According to DFT-PBEsol, a (100) thin film of CeCu₂Si₂ (about 8 Å thick, with neodymium in place of the outermost cerium) has a mean density of states in a window of roughly ±0.2 eV centred on EF of 1.512 states/eV per atom, a spin polarisation near the Fermi level of 48.70 % and a maximum atom-resolved spin moment of 3.400 μ_B.
According to DFT (r2SCAN), hexagonal CaCuSb(112̄0) surface in P6₃/mmc (film thickness 4.4 Å) has a calculated smallest direct gap of 1.343 eV.